DFT results

## trigonal SrLa2 (10-10) surface (P-3m1), 16.4 Å thick film
HSE12s results
remark: doubtful: it includes the strain energy of another functional's geometry
surface energy γ: 0.6 J/m2

## monoclinic ScInZnSe3 (100) surface (P2_1/m), 14.6 Å thick film
PET-OMat-S (machine-learned potential) results
surface energy γ: 0.2 J/m2

## orthorhombic SnSi3C (010) surface (Imm2), 5.6 Å thick film
HSE results
remark: doubtful: it includes the strain energy of another functional's geometry
surface energy γ: 1.4 J/m2

## rock-salt YS (Fm-3m), (001) surface, 13.6 Å film
r²SCAN results
surface energy γ: 0.6 J/m2

## tetragonal WRh (101) surface (P4/mmm), 11.2 Å thick film
GGA-PBEsol results
surface energy γ: 2.9 J/m2

## monoclinic ordered Cd0.8Hg0.2S0.8Se0.2 (010) surface (Cm), 4.2 Å thick film
GGA-PBEsol results
surface energy γ: 0.3 J/m2

## trigonal RbSnInCl6 (11-20) surface (P312), 3.5 Å thick film
r2SCAN+D3(BJ)+SOC results
remark: doubtful: it includes the strain energy of another functional's geometry
surface energy γ: 0.2 J/m2

## rhombohedral Ta3Ru4Al (11-20) surface (R-3m), 6.6 Å thick film
r2SCAN+rVV10 results
remark: doubtful: it includes the strain energy of another functional's geometry
surface energy γ: 2.8 J/m2